Within PBEsol on r²SCAN geometries, an extra Ti atom in amorphous LaAlO3 (charge +4, mean over cells) (remark: not checked against measurements; a learned potential made the glass; a lower path may be missing) is found to have a barrier for 10 Å migration out of its deepest site of 3.75 eV. Within HSE06 on r²SCAN+rVV10 geometries, ZrO2 in the antipolar Pbca structure, dual-substituted on the cation sublattice with 3.12% Ga and 3.12% V (stress-free, one quasi-random Zr30GaVO64 cell) (remark: not checked against measurements) is found to have a shift of the highest occupied level from its position in the polar Pca2_1 phase, using anion alignment of -0.12 eV and a CBO with respect to the polar Pca21 phase, aligned at the anions of -0.15 eV.